a-InGaZnO (In:Ga:Zn = 4:2:3), O atom (bonded to 3 In and 1 Zn; 3.66 Å from the defect) at interstitial H (charge -1; as H on metal; nearest metals In at 1.8 Å, In at 2.2 Å, Zn at 2.4 Å, In at 2.5 Å and In at 3.1 Å) by HSE06 on r2SCAN geometries (remark: such values missed their lab check; a learned potential made the glass; usually not the lowest form at this charge) → quadrupole coupling C_Q of ¹⁷O -2.74 MHz
amorphous In-Ga-O with In:Ga = 3:1, O atom (bonded to 3 In at 2.05 to 2.10 Å), sample 2, generated by quenching, no defect introduced by LAK on r2SCAN geometries (remark: such values missed their lab check; a learned potential made the glass) → quadrupole coupling C_Q of ¹⁷O 5.09 MHz
a-InGaZnO (In:Ga:Zn = 10:1:1), O atom (bonded to 3 In and 1 Zn; 3.89 Å from the defect) at an O vacancy holding two H (charge +2; as one H on metal and a hydroxyl; the missing O was bonded to 3 In and 1 Zn; nearest metals In at 1.9 Å, In at 2.3 Å, Zn at 2.6 Å, In at 2.8 Å and In at 3.4 Å) by HSE06 on r2SCAN geometries (remark: such values missed their lab check; a learned potential made the glass) → quadrupole coupling C_Q of ¹⁷O -1.32 MHz
a-InGaZnO (In:Ga:Zn = 1:1:4), O atom (bonded to 1 In, 1 Ga and 2 Zn; 3.99 Å from the defect) at interstitial H (charge -1; as a hydroxyl; nearest metals Ga at 2.5 Å, In at 2.5 Å, In at 2.6 Å, In at 2.7 Å and Zn at 2.8 Å) by LAK on r2SCAN geometries (remark: such values missed their lab check; a learned potential made the glass; it may ionize in a larger cell; metals trap two of the electrons, and in HSE06 such forms are almost never as stable as charge +1; includes a lasting rearrangement of the glass) → quadrupole coupling C_Q of ¹⁷O 1.89 MHz
a-InGaZnO (In:Ga:Zn = 2:1:2), O atom (bonded to 2 Ga and 1 Zn at 1.83 to 1.95 Å), sample 4, generated by quenching, no defect introduced by r2SCAN meta-GGA (remark: such values missed their lab check; a learned potential made the glass) → quadrupole coupling C_Q of ¹⁷O -4.41 MHz, field-gradient asymmetry η 0.62
amorphous phase of InGaZnO4 (3 K/ps quench), O atom (bonded to 3 In and 1 Ga; 3.40 Å from the defect) at an O vacancy holding one H (charge -1; as H on metal; the missing O was bonded to 3 In; nearest metals In at 1.9 Å, In at 1.9 Å, In at 2.0 Å, Zn at 2.9 Å and Ga at 3.5 Å) by LAK on r2SCAN geometries (remark: such values missed their lab check; a learned potential made the glass; metals trap two of the electrons, and in HSE06 such forms are almost never as stable as charge +1; includes a lasting rearrangement of the glass) → quadrupole coupling C_Q of ¹⁷O -2.36 MHz
amorphous-phase In2O3, O atom (bonded to 4 In; 2.67 Å from the defect) at interstitial H (charge -1; as H on metal; nearest metals In at 1.8 Å, In at 1.9 Å, In at 2.8 Å, In at 2.9 Å and In at 3.5 Å) by LAK on r2SCAN geometries (remark: such values missed their lab check; a learned potential made the glass; usually not the lowest form at this charge) → quadrupole coupling C_Q of ¹⁷O 2.30 MHz
amorphous Ga-Zn-O with Ga:Zn = 1:1, O atom (bonded to 3 Ga and 1 Zn; to 2 Ga and 1 Zn without the defect; 2.18 Å from the defect) at an O vacancy (charge +2; the missing O was bonded to 2 Ga and 1 Zn; nearest metals Ga at 1.9 Å, Ga at 2.0 Å, Zn at 2.2 Å, Zn at 3.1 Å and Ga at 3.2 Å) by HSE06 on r2SCAN geometries (remark: such values missed their lab check; a learned potential made the glass) → quadrupole coupling C_Q of ¹⁷O -3.44 MHz